formula  space group  case  method  result
MoS2  -  S primary knock-on atom (PKA), 2H polytype, bonded to 3 Mo, 150-atom cell at 0 K, at r2SCAN+rVV10's lattice, kicked along [-1 0.24 0.76 0.03], 38° from pointing at a bonded neighbour, on a line that passes 0.9 Å from the S atom 3.0 Å ahead  r²SCAN molecular dynamics  highest kinetic energy reached by any atom except the primary knock-on atom after a recoil of 20.6 eV 2.6 eV
BN  -  N primary knock-on atom (PKA), hexagonal BN structure, bonded to 3 B, 192-atom cell at 0 K, at r2SCAN+rVV10's lattice, kicked about 3° off [0001], 88° from pointing at a bonded neighbour, on a line that passes 0.2 Å from the B atom 3.2 Å ahead  r²SCAN molecular dynamics  highest kinetic energy reached by any atom except the primary knock-on atom after a recoil of 11.9 eV 1.1 eV; highest kinetic energy reached by any atom except the primary knock-on atom after a recoil of 14.3 eV 1.3 eV; highest kinetic energy reached by any atom except the primary knock-on atom after a recoil of 17.2 eV 1.9 eV; highest kinetic energy reached by any atom except the primary knock-on atom after a recoil of 20.6 eV 1.7 eV; highest kinetic energy reached by any atom except the primary knock-on atom after a recoil of 24.8 eV 4.1 eV; highest kinetic energy reached by any atom except the primary knock-on atom after a recoil of 29.7 eV 7.7 eV
InP  F-43m  P primary knock-on atom (PKA), bonded to 4 In, 144-atom cell at 0 K, kicked along [0.17 -1 0.01], 48° from pointing at a bonded neighbour, on a line that passes 1.7 Å from the In atom 4.6 Å ahead  r²SCAN molecular dynamics  highest kinetic energy reached by any atom except the primary knock-on atom after a recoil of 17.2 eV 1.9 eV
Sb2Te3  -  Te primary knock-on atom (PKA), tetradymite structure, bonded to 3 Sb, 140-atom cell at 0 K, at r2SCAN+rVV10's lattice, kicked along [0.09 0.91 -1 0.08], 16° from pointing at a bonded neighbour, on a line that passes 0.8 Å from the Sb atom 2.9 Å ahead  r²SCAN molecular dynamics  highest kinetic energy reached by any atom except the primary knock-on atom after a recoil of 6.91 eV 3.6 eV; highest kinetic energy reached by any atom except the primary knock-on atom after a recoil of 11.9 eV 6.6 eV; highest kinetic energy reached by any atom except the primary knock-on atom after a recoil of 14.3 eV 8.1 eV; highest kinetic energy reached by any atom except the primary knock-on atom after a recoil of 15.7 eV 8.9 eV; highest kinetic energy reached by any atom except the primary knock-on atom after a recoil of 17.2 eV 9.9 eV
HfO2  -  Hf primary knock-on atom (PKA), monoclinic baddeleyite structure, axes a < b < c, β = 99°, bonded to 7 O, 192-atom cell at 0 K, kicked about 3° off the line of one of its bonds, away from that neighbour, 16° from pointing at a bonded neighbour, 68° from the c axis, on a line that passes 0.6 Å from the O atom 2.1 Å ahead  r²SCAN molecular dynamics  highest kinetic energy reached by any atom except the primary knock-on atom after a recoil of 42.8 eV 6.0 eV; highest kinetic energy reached by any atom except the primary knock-on atom after a recoil of 51.4 eV 7.6 eV; highest kinetic energy reached by any atom except the primary knock-on atom after a recoil of 56.3 eV 8.5 eV; highest kinetic energy reached by any atom except the primary knock-on atom after a recoil of 61.6 eV 9.4 eV
WSe2  -  W primary knock-on atom (PKA), 2H polytype, bonded to 6 Se, 150-atom cell at 0 K, at r2SCAN+rVV10's lattice, kicked about 3° off the line of one of its bonds, away from that neighbour, 42° from pointing at a bonded neighbour, 47° from the c axis, on a line that passes 1.4 Å from the Se atom 3.9 Å ahead  r²SCAN molecular dynamics  highest kinetic energy reached by any atom except the primary knock-on atom after a recoil of 6.91 eV 1.2 eV; highest kinetic energy reached by any atom except the primary knock-on atom after a recoil of 11.9 eV 3.8 eV; highest kinetic energy reached by any atom except the primary knock-on atom after a recoil of 14.3 eV 4.5 eV; highest kinetic energy reached by any atom except the primary knock-on atom after a recoil of 17.2 eV 4.6 eV; highest kinetic energy reached by any atom except the primary knock-on atom after a recoil of 20.6 eV 3.9 eV; highest kinetic energy reached by any atom except the primary knock-on atom after a recoil of 22.6 eV 4.2 eV
AlSb  F-43m  recoiling Al atom, bonded to 4 Sb, 144-atom cell at 0 K, kicked along [1 1 0.17], 28° from pointing at a bonded neighbour, on a line that passes 0.5 Å from the Al atom 4.3 Å ahead  r²SCAN molecular dynamics  highest kinetic energy reached by any atom except the primary knock-on atom after a recoil of 6.91 eV 1.5 eV; highest kinetic energy reached by any atom except the primary knock-on atom after a recoil of 8.29 eV 1.8 eV; highest kinetic energy reached by any atom except the primary knock-on atom after a recoil of 9.95 eV 2.1 eV; highest kinetic energy reached by any atom except the primary knock-on atom after a recoil of 11.9 eV 2.4 eV; highest kinetic energy reached by any atom except the primary knock-on atom after a recoil of 14.3 eV 2.7 eV; highest kinetic energy reached by any atom except the primary knock-on atom after a recoil of 15.7 eV 2.9 eV